Within r2SCAN shifted to the HSE06 gap + SOC, monoclinic BVO (C2, No. 5) is found to have a photon energy at which the direct absorption coefficient reaches 1 μm⁻¹ of 4.16 eV, a theoretical absorption onset energy minus bandgap of 0.18 eV, a photon energy at which the direct absorption coefficient reaches 10 μm⁻¹ of 4.57 eV, an α at 589 nm (direct transitions only) of 0.00 per μm and a limiting efficiency of a 0.5-micrometre-thick solar cell based on the direct absorption spectrum of 0.0 %. rhombohedral Co2NaTeO6 (R3, No. 146) was studied in r2SCAN+U shifted to the HSE06 gap, where its photon energy at which the direct absorption coefficient reaches 1 μm⁻¹ equals 3.94 eV, its theoretical absorption onset energy minus bandgap equals 0.01 eV, its photon energy at which the direct absorption coefficient reaches 10 μm⁻¹ equals 4.06 eV, its α at 589 nm (direct transitions only) equals 0.00 per μm and its limiting efficiency of a 0.5-micrometre-thick solar cell based on the direct absorption spectrum equals 0.0 %. monoclinic C8H6FKO3 (P2_1/c, No. 14) was studied in r2SCAN+rVV10 shifted to the HSE06 gap, where its photon energy at which the direct absorption coefficient reaches 1 μm⁻¹ equals 4.68 eV, its theoretical absorption onset energy minus bandgap equals 0.06 eV, its photon energy at which the direct absorption coefficient reaches 10 μm⁻¹ equals 4.80 eV, its α at 589 nm (direct transitions only) equals 0.00 per μm and its limiting efficiency of a 0.5-micrometre-thick solar cell based on the direct absorption spectrum equals 0.0 %. Within r2SCAN+rVV10 shifted to the HSE06 gap, monoclinic HgTl2Br4 (C2/m, No. 12) is found to have a photon energy at which the direct absorption coefficient reaches 1 μm⁻¹ of 2.97 eV, a theoretical absorption onset energy minus bandgap of 0.20 eV, a photon energy at which the direct absorption coefficient reaches 10 μm⁻¹ of 3.29 eV, an α at 589 nm (direct transitions only) of 0.00 per μm and a limiting efficiency of a 0.5-micrometre-thick solar cell based on the direct absorption spectrum of 5.0 %. orthorhombic Sn4SF6 (Cmc2_1, No. 36) was studied in r2SCAN+rVV10 shifted to the HSE06 gap, where its photon energy at which the direct absorption coefficient reaches 1 μm⁻¹ equals 3.21 eV, its theoretical absorption onset energy minus bandgap equals 0.02 eV, its photon energy at which the direct absorption coefficient reaches 10 μm⁻¹ equals 3.89 eV, its α at 589 nm (direct transitions only) equals 0.00 per μm and its limiting efficiency of a 0.5-micrometre-thick solar cell based on the direct absorption spectrum equals 2.7 %. Cs2MoO2S2 (C2/c) was studied in r2SCAN+rVV10 shifted to the HSE06 gap, where its photon energy at which the direct absorption coefficient reaches 1 μm⁻¹ equals 3.26 eV, its theoretical absorption onset energy minus bandgap equals 0.19 eV, its photon energy at which the direct absorption coefficient reaches 10 μm⁻¹ equals 3.32 eV, its α at 589 nm (direct transitions only) equals 0.00 per μm and its limiting efficiency of a 0.5-micrometre-thick solar cell based on the direct absorption spectrum equals 2.3 %. monoclinic Be2MgSe3 (Cc, No. 9) was studied in r2SCAN shifted to the HSE06 gap, where its photon energy at which the direct absorption coefficient reaches 1 μm⁻¹ equals 4.47 eV, its theoretical absorption onset energy minus bandgap equals 0.92 eV, its photon energy at which the direct absorption coefficient reaches 10 μm⁻¹ equals 5.02 eV, its α at 589 nm (direct transitions only) equals 0.00 per μm and its limiting efficiency of a 0.5-micrometre-thick solar cell based on the direct absorption spectrum equals 0.0 %. triclinic CdSb2F12 (P-1, No. 2) was studied in r2SCAN+rVV10 shifted to the HSE06 gap, where its photon energy at which the direct absorption coefficient reaches 1 μm⁻¹ equals 6.72 eV, its theoretical absorption onset energy minus bandgap equals 0.19 eV, its photon energy at which the direct absorption coefficient reaches 10 μm⁻¹ equals 7.46 eV, its α at 589 nm (direct transitions only) equals 0.00 per μm and its limiting efficiency of a 0.5-micrometre-thick solar cell based on the direct absorption spectrum equals 0.0 %. Within r2SCAN+rVV10 shifted to the HSE06 gap, monoclinic Ag3Cs2Br5 (C2/m, No. 12) is found to have a photon energy at which the direct absorption coefficient reaches 1 μm⁻¹ of 3.45 eV, a theoretical absorption onset energy minus bandgap of 0.29 eV, a photon energy at which the direct absorption coefficient reaches 10 μm⁻¹ of 4.75 eV, an α at 589 nm (direct transitions only) of 0.00 per μm and a limiting efficiency of a 0.5-micrometre-thick solar cell based on the direct absorption spectrum of 1.4 %. Within r2SCAN+rVV10 shifted to the HSE06 gap, trigonal InPbNaCl6 (P-31c, No. 163) is found to have a photon energy at which the direct absorption coefficient reaches 1 μm⁻¹ of 4.26 eV, a theoretical absorption onset energy minus bandgap of 0.20 eV, a photon energy at which the direct absorption coefficient reaches 10 μm⁻¹ of 4.32 eV, an α at 589 nm (direct transitions only) of 0.00 per μm and a limiting efficiency of a 0.5-micrometre-thick solar cell based on the direct absorption spectrum of 0.0 %. Within r2SCAN+rVV10 shifted to the HSE06 gap, Cs3BaMg2Br9 (P-3m1) is found to have a photon energy at which the direct absorption coefficient reaches 1 μm⁻¹ of 5.25 eV, a theoretical absorption onset energy minus bandgap of 0.35 eV, a photon energy at which the direct absorption coefficient reaches 10 μm⁻¹ of 6.03 eV, an α at 589 nm (direct transitions only) of 0.00 per μm and a limiting efficiency of a 0.5-micrometre-thick solar cell based on the direct absorption spectrum of 0.0 %. orthorhombic calcium selenite (Pnma, No. 62) was studied in r2SCAN shifted to the HSE06 gap, where its photon energy at which the direct absorption coefficient reaches 1 μm⁻¹ equals 5.96 eV, its theoretical absorption onset energy minus bandgap equals 0.31 eV, its photon energy at which the direct absorption coefficient reaches 10 μm⁻¹ equals 6.11 eV, its α at 589 nm (direct transitions only) equals 0.00 per μm and its limiting efficiency of a 0.5-micrometre-thick solar cell based on the direct absorption spectrum equals 0.0 %. Within r2SCAN+U shifted to the HSE06 gap, SrFeP2O7 (P21/c) is found to have a photon energy at which the direct absorption coefficient reaches 1 μm⁻¹ of 4.73 eV, a theoretical absorption onset energy minus bandgap of 0.50 eV, a photon energy at which the direct absorption coefficient reaches 10 μm⁻¹ of 7.02 eV, an α at 589 nm (direct transitions only) of 0.00 per μm and a limiting efficiency of a 0.5-micrometre-thick solar cell based on the direct absorption spectrum of 0.0 %. Within r2SCAN shifted to the HSE06 gap, hexagonal strontia (P6_3/mmc, No. 194) is found to have a photon energy at which the direct absorption coefficient reaches 1 μm⁻¹ of 4.20 eV, a theoretical absorption onset energy minus bandgap of 0.20 eV, a photon energy at which the direct absorption coefficient reaches 10 μm⁻¹ of 5.30 eV, an α at 589 nm (direct transitions only) of 0.00 per μm and a limiting efficiency of a 0.5-micrometre-thick solar cell based on the direct absorption spectrum of 0.0 %. Within r2SCAN+rVV10 shifted to the HSE06 gap, rhombohedral HgSr3Br8 (R-3m, No. 166) is found to have a photon energy at which the direct absorption coefficient reaches 1 μm⁻¹ of 3.14 eV, a theoretical absorption onset energy minus bandgap of 0.36 eV, a photon energy at which the direct absorption coefficient reaches 10 μm⁻¹ of 3.93 eV, an α at 589 nm (direct transitions only) of 0.00 per μm and a limiting efficiency of a 0.5-micrometre-thick solar cell based on the direct absorption spectrum of 3.7 %. Within r2SCAN shifted to the HSE06 gap, Pu2Si2O7 (C2/m) is found to have a photon energy at which the direct absorption coefficient reaches 1 μm⁻¹ of 3.50 eV, a theoretical absorption onset energy minus bandgap of 0.08 eV, a photon energy at which the direct absorption coefficient reaches 10 μm⁻¹ of 3.58 eV, an α at 589 nm (direct transitions only) of 0.00 per μm and a limiting efficiency of a 0.5-micrometre-thick solar cell based on the direct absorption spectrum of 1.2 %.